the reaction TaI5* + Si* → TaI4* + SiI* on Si-terminated TaSi2(10-12) precovered with 11.8 Si per nm², 1.53 nm² cell | RPBE//rev-vdW-DF2 (remark: an adsorbed state may be short-lived; the surface itself rearranges; the barrier may be too high, as the path starts above the reactants' lowest state) | energy barrier measured from the isolated adsorbed reactants: 0.69 eV
alpha-cristobalite SiO2 (101) surface carrying 4.9 × 10¹⁴ single silanols/cm², band of the Si-O stretch of OH bonded to Si (mixed with the motion of the slab's own bonds; 3 modes per cell) at the reacting site after the step Ga-O-H* + HfCl4 → Ga-O-HfCl3* + HCl (earlier: GaMe3 binds at O-H and loses Me as CH4, then H2O replaces the grafted group's Me with OH, releasing CH4 (twice)), 1.6 nm² cell | rev-vdW-DF2 (remark: not checked against measurements; the product may have lower forms) | integrated IR absorption intensity per cell, polarised along the surface normal: 92 km/mol
CH2NH* → CHNH* + H* on η2-CuAl(001) (Al/Cu-terminated, axis convention b < c < a) | RPBE//rev-vdW-DF2 | intrinsic activation energy of the surface step, from the adsorbed reactant: 0.69 eV | apparent activation energy relative to the gas-phase reactant: -0.81 eV
CH adsorbed on the (010) surface of ScSi with mixed Sc/Si termination (lattice parameters c < a < b) | optB88-vdW//rev-vdW-DF2 (remark: the same calculation in rev-vdW-DF2 missed its lab check) | formation energy w.r.t. CH4(g) + H2(g): 1.29 eV